vdW-DF-C09 predicts that tantalum gallium carbide (Ta4GaC3) (space group P63/mmc, hexagonal) has a density of states within about 0.4 eV of the Fermi level of 0.293 states/eV per atom. PBEsol predicts that scandium titanium manganese phosphide (Sc2Ti3Mn3P4) (space group Pmm2, orthorhombic) has a density of states within about 0.4 eV of the Fermi level of 0.620 states/eV per atom, a spin polarisation near the Fermi level of 9.32 % and a largest spin moment on one atom of 2.989 μB. r2SCAN gives a Ta_Pt center in intermetallic CoPt3 (space group Pm-3m, cubic) (1 out of 24) a density of states within about 0.4 eV of the Fermi level of 0.738 states/eV per atom, a spin polarisation near the Fermi level of -25.89 % and a largest spin moment on one atom of 2.269 μB. PBEsol gives SrCuAs (space group I41md) a density of states within about 0.4 eV of the Fermi level of 0.252 states/eV per atom. r2SCAN+SOC predicts that a Cu_Ir center (4-fold site) in magnesium titanium iridium boride (Mg2TiIr5B2) (space group P4/mbm, tetragonal) (1 out of 20) has a density of states within about 0.4 eV of the Fermi level of 0.217 states/eV per atom. HISS predicts that scandium arsenide (Sc5As3) (space group P63/mcm, hexagonal) has a density of states within about 0.4 eV of the Fermi level of 0.537 states/eV per atom. r2SCAN predicts that an As_Sb center (5-fold site) in lanthanum copper antimonide (LaCu2Sb2) (space group Cmme, orthorhombic) (1 out of 12) has a density of states within about 0.4 eV of the Fermi level of 0.274 states/eV per atom. MS1 predicts that CaFe2SiP (space group I4mm, tetragonal) has a density of states within about 0.4 eV of the Fermi level of 0.710 states/eV per atom. LDA gives a Cu_Pd center (10-fold site) in palladium sulfide (Pd5S2) (space group P-1, triclinic) (1 out of 20) (remark: doubtful: the average over energy may be far from the value at the Fermi level itself, and can even change the other way) a density of states within about 0.4 eV of the Fermi level of 0.597 states/eV per atom. EV93 predicts that Ga3AlN3As (space group Pm, monoclinic) has a density of states within about 0.4 eV of the Fermi level of 0.041 states/eV per atom. r2SCAN+rVV10 gives Y2Ni3TlGe4 (space group P-4m2) a density of states within about 0.4 eV of the Fermi level of 0.357 states/eV per atom. r2SCAN+SOC predicts that a Zr_Au center in intermetallic NbAu2 (space group P6/mmm, hexagonal) (5.56% Zr doping) has a density of states within about 0.4 eV of the Fermi level of 0.589 states/eV per atom. r2SCAN predicts that copper antimonide (Cu8Sb) (space group I4/mmm, tetragonal) has a density of states within about 0.4 eV of the Fermi level of 0.299 states/eV per atom. LDA predicts that Ag substituting for Cu (site 3 of 5) in Pt7Cu5 (space group P4mm) (20% Ag) has a density of states within about 0.4 eV of the Fermi level of 0.949 states/eV per atom. LDA+SOC gives an In_Mg center (next to 8 Mg) in intermetallic Mg14YSc (space group P4/mmm, tetragonal) (7.14% In doping) a density of states within about 0.4 eV of the Fermi level of 0.520 states/eV per atom. MS1 gives SrMoO3 (space group Imma) a density of states within about 0.4 eV of the Fermi level of 0.389 states/eV per atom.